First-principles data

bare C54-TiSi2(001), reaction C4H10O3P* → C4H9* + HO3P* at a full inhibitor layer of butylphosphonic acid (bound by BuPO3H2 → PC4H10O3* + H*; 3.8 per nm²), 1.57 nm² cell | r2SCAN+rVV10 (remark: the slab has a lower form) | P–C separation at the saddle point for the bond that breaks: 2.28 Å | lower bound on the imaginary frequency of the transition state: 242 cm⁻¹